## CsW2N6 [Fd-3m]
PET-MAD-S 1.6 (machine-learned potential) results
remark: without LO-TO splitting
highest optical phonon frequency at Γ: 804 cm^-1